Simulation summary

According to DFT (r2SCAN), La8InAl7O24 (space group Pm-3m) has an average atomic basin volume of lanthanum from Bader analysis of 17.1 Å^3, an average atomic basin volume of indium from Bader analysis of 9.3 Å^3, an average atomic basin volume of aluminum from Bader analysis of 3.1 Å^3 and an average atomic basin volume of oxygen from Bader analysis of 11.8 Å^3.
According to r2SCAN+rVV10, Tl2Pb3PaSe6 (space group C2/m) has an atomic volume of 30 Å^3/atom.
According to DFT (r2SCAN), Ba5SrCa5 (space group P-6m2, #187) has an electron count per formula unit in the interstitial region of 0.18.
According to DFT (r2SCAN), Fe3Ni3Pt2 (space group Pmmm, #47) has a μ_Pt of 0.37 Bohr magnetons.
At the DFT (r2SCAN) level, V3MnRh4 (space group Pmc21) shows a vanadium 3d occupation number per atom of 3.8, a centre of gravity of the occupied V 3d states with respect to the Fermi energy of -2.33 eV, a manganese 3d occupation number per atom of 5.6, a centre of gravity of the occupied Mn 3d states with respect to the Fermi energy of -2.79 eV, a rhodium 4d occupation number per atom of 8.3 and a centre of gravity of the occupied Rh 4d states with respect to the Fermi energy of -3.26 eV.
According to DFT (r2SCAN), Ba3Pt4Sn4 (space group Immm, #71) has a Bader partial charge averaged over Ba sites of 1.33 e, a Bader partial charge averaged over Pt sites of -1.15 e and a Bader partial charge averaged over Sn sites of 0.16 e.
At the DFT (r2SCAN) level, LaMg6Cu6 (space group Immm) shows an absorption cross section per unit volume of a small sphere in water from 400 to 700 nm of 24 μm²/μm³ and an absorption cross section per unit volume of a small sphere in water from 700 to 1350 nm of 2.7 μm²/μm³.
According to DFT (r2SCAN), SrPdCu4 (space group F-43m, #216) has an atomic volume of 15 Å^3/atom.